Calculated properties

We ran HSE06 on orthorhombic Sr$_{2}$ZnO$_{3}$ (Imm2, orthorhombic) and found that its D$_{calc}$ is 5.246 g cm⁻³, its ⟨d$_{NN}$⟩ is 2.167 Å, its lattice parameter along the a axis is 3.954 Å, its unit-cell parameter b is 13.02 Å, its lattice constant c is 3.550 Å and its average nearest-neighbor distance at the 6-coordinate Zn site is 2.450 Å.
We ran r²SCAN on TaVCo2Sb2 (P-4m2) and found that its D$_{calc}$ is 9.626 g cm⁻³, its ⟨d$_{NN}$⟩ is 2.538 Å, its lattice parameter along the a axis is 4.165 Å, its lattice constant c is 5.900 Å and its average nearest-neighbor distance at the 4-coordinate Ta site is 2.510 Å.
When tetragonal BaMg$_{2}$Cu$_{2}$ (I4/mmm, tetragonal) is calculated with r²SCAN, the D$_{calc}$ is 4.405 g cm⁻³, the ⟨d$_{NN}$⟩ is 2.845 Å, the lattice parameter along the a axis is 4.404 Å, the lattice constant c is 12.17 Å and the average nearest-neighbor distance at the 16-coordinate Ba site is 3.567 Å.
We ran r²SCAN on MgIn2SnN4 (I-42m) and found that its D$_{calc}$ is 6.025 g cm⁻³, its ⟨d$_{NN}$⟩ is 2.101 Å, its lattice parameter along the a axis is 4.920 Å, its lattice constant c is 9.764 Å and its average nearest-neighbor distance at the 4-coordinate In site is 2.160 Å.
We ran r2SCAN+rVV10 on rhombohedral TiZrVSe$_{6}$ (R3, rhombohedral) and found that its D$_{calc}$ is 5.400 g cm⁻³, its ⟨d$_{NN}$⟩ is 2.557 Å, its lattice parameter along the a axis is 6.224 Å, its lattice constant c is 18.26 Å and its average nearest-neighbor distance at the 6-coordinate V site is 2.543 Å.
We ran r²SCAN on Y3Lu3Ru4In2 (I4/mmm) and found that its D$_{calc}$ is 9.314 g cm⁻³, its ⟨d$_{NN}$⟩ is 2.944 Å, its lattice parameter along the a axis is 4.835 Å, its lattice constant c is 21.74 Å, its mean nearest-neighbour (NN) distance of yttrium for a coordination number of 13 is 3.161 Å and its mean nearest-neighbour (NN) distance of lutetium for a coordination number of 13 is 3.163 Å.
When monoclinic GaAl$_{2}$BSb$_{4}$ (Pm, monoclinic) is calculated with r²SCAN, the D$_{calc}$ is 4.921 g cm⁻³, the ⟨d$_{NN}$⟩ is 2.485 Å, the lattice parameter along the a axis is 5.971 Å, the unit-cell parameter b is 4.173 Å, the lattice constant c is 8.418 Å and the cell angle beta (conventional cell) is 90.11 deg.
When trigonal Pb$_{2}$Hg$_{2}$Se$_{3}$Te (P3m1, trigonal) is calculated with r²SCAN, the D$_{calc}$ is 6.904 g cm⁻³, the ⟨d$_{NN}$⟩ is 2.805 Å, the lattice parameter along the a axis is 4.410 Å, the lattice constant c is 16.85 Å and the average nearest-neighbor distance at the 4-coordinate Pb site is 3.043 Å.
When rhombohedral PbGeSi$_{8}$ (R3m, rhombohedral) is calculated with r²SCAN, the D$_{calc}$ is 3.808 g cm⁻³, the ⟨d$_{NN}$⟩ is 2.385 Å, the lattice parameter along the a axis is 3.952 Å, the lattice constant c is 48.79 Å and the average nearest-neighbor distance at the 4-coordinate Pb site is 2.578 Å.
When HfPd4Au (F-43m) is calculated with r²SCAN, the D$_{calc}$ is 13.53 g cm⁻³, the ⟨d$_{NN}$⟩ is 2.737 Å, the lattice parameter along the a axis is 7.327 Å and the average nearest-neighbor distance at the 6-coordinate Pd site is 2.591 Å.
We ran r²SCAN on tetragonal W$_{4}$AlC (I422, tetragonal) and found that its D$_{calc}$ is 15.93 g cm⁻³, its ⟨d$_{NN}$⟩ is 2.447 Å, its mean nearest-neighbour (NN) distance of aluminum for a coordination number of 10 is 2.462 Å and its mean nearest-neighbour (NN) distance of carbon for a coordination number of 10 is 2.462 Å.
We ran r²SCAN on Sc6As2PS3 (C2/m) and found that its D$_{calc}$ is 4.010 g cm⁻³, its ⟨d$_{NN}$⟩ is 2.630 Å, its lattice parameter along the a axis is 6.522 Å, its unit-cell parameter b is 11.30 Å, its lattice constant c is 6.518 Å and its cell angle beta (conventional cell) is 109.5 deg.
When tetragonal RhCuAl$_{6}$ (P4/mmm, tetragonal) is calculated with r²SCAN, the D$_{calc}$ is 4.716 g cm⁻³, the ⟨d$_{NN}$⟩ is 2.717 Å, the lattice parameter along the a axis is 5.458 Å, the lattice constant c is 3.881 Å and the average nearest-neighbor distance at the 12-coordinate Rh site is 2.741 Å.
We ran PBEsol on tetragonal EuTi$_{2}$Ir$_{2}$ (I4/mmm, tetragonal) and found that its D$_{calc}$ is 10.94 g cm⁻³, its ⟨d$_{NN}$⟩ is 2.673 Å, its lattice parameter along the a axis is 4.214 Å, its lattice constant c is 10.80 Å and its average nearest-neighbor distance at the 16-coordinate Eu site is 3.340 Å.
We ran r²SCAN on rhombohedral HfTiNS (R3m, rhombohedral) and found that its D$_{calc}$ is 8.526 g cm⁻³, its ⟨d$_{NN}$⟩ is 2.268 Å, its lattice parameter along the a axis is 3.241 Å, its lattice constant c is 17.50 Å and its average nearest-neighbor distance at the 6-coordinate N site is 2.202 Å.
We ran r²SCAN on tetragonal PbAg2BeTe4 (I-42m, no. 121) and found that its D$_{calc}$ is 6.279 g cm⁻³, its ⟨d$_{NN}$⟩ is 2.595 Å, its lattice parameter along the a axis is 6.201 Å, its lattice constant c is 12.96 Å and its average nearest-neighbor distance at the 4-coordinate Pb site is 2.976 Å.
When monoclinic Pt$_{4}$Te$_{3}$SSe$_{4}$ (Cm, monoclinic) is calculated with r2SCAN+D3(BJ), the D$_{calc}$ is 9.401 g cm⁻³, the ⟨d$_{NN}$⟩ is 2.533 Å, the lattice parameter along the a axis is 10.55 Å, the unit-cell parameter b is 7.641 Å, the lattice constant c is 8.412 Å and the cell angle beta (conventional cell) is 128.1 deg.
We ran HSE06 on Rb2ZnSe2 (Ibam) and found that its D$_{calc}$ is 3.991 g cm⁻³, its ⟨d$_{NN}$⟩ is 2.912 Å, its lattice parameter along the a axis is 7.225 Å, its unit-cell parameter b is 13.75 Å, its lattice constant c is 6.604 Å and its mean nearest-neighbour (NN) distance of rubidium for a coordination number of 8 is 3.552 Å.
When SrLiSb (P-6m2) is calculated with HSE06, the D$_{calc}$ is 4.175 g cm⁻³, the ⟨d$_{NN}$⟩ is 2.976 Å, the lattice parameter along the a axis is 4.677 Å, the lattice constant c is 4.542 Å and the average nearest-neighbor distance at the 3-coordinate Sb site is 2.700 Å.
When tetragonal Ca$_{2}$CuInS$_{4}$ (I-42m, tetragonal) is calculated with r²SCAN, the D$_{calc}$ is 3.115 g cm⁻³, the ⟨d$_{NN}$⟩ is 2.471 Å, the lattice parameter along the a axis is 5.870 Å, the lattice constant c is 11.97 Å and the average nearest-neighbor distance at the 4-coordinate Ca site is 2.690 Å.
When tetragonal Ag$_{4}$Si (I-42m, tetragonal) is calculated with r²SCAN, the D$_{calc}$ is 8.450 g cm⁻³, the ⟨d$_{NN}$⟩ is 2.521 Å, the lattice parameter along the a axis is 5.605 Å, the lattice constant c is 5.748 Å and the average nearest-neighbor distance at the 2-coordinate Ag site is 2.529 Å.
We ran PBEsol on monoclinic Au$_{3}$Cu$_{2}$Ag (C2/m, monoclinic) and found that its D$_{calc}$ is 15.09 g cm⁻³, its ⟨d$_{NN}$⟩ is 2.714 Å, its lattice parameter along the a axis is 8.721 Å, its lattice constant c is 5.577 Å, its cell angle beta (conventional cell) is 106.6 deg and its mean nearest-neighbour (NN) distance of copper for a coordination number of 12 is 2.767 Å.
When Ba3GeN (Pm-3m) is calculated with r²SCAN, the D$_{calc}$ is 5.119 g cm⁻³, the ⟨d$_{NN}$⟩ is 2.950 Å, the lattice parameter along the a axis is 5.449 Å and the average nearest-neighbor distance at the 12-coordinate Ge site is 3.853 Å.
We ran r²SCAN on hexagonal BaHOBr (P6$_{3}$mc, hexagonal) and found that its D$_{calc}$ is 4.085 g cm⁻³, its ⟨d$_{NN}$⟩ is 1.926 Å, its lattice parameter along the a axis is 4.478 Å, its lattice constant c is 10.96 Å and its average nearest-neighbor distance at the 3-coordinate Ba site is 2.667 Å.